Re at the Σ3 (111)[1-10] symmetric tilt grain boundary in bcc W, most stable interstitial site, one solute atom per 0.70 nm² by DFT (r2SCAN) (remark: this method missed its lab check) → solute segregation energy, referenced to a substitutional site in bulk W (negative values favour segregation) 0.46 eV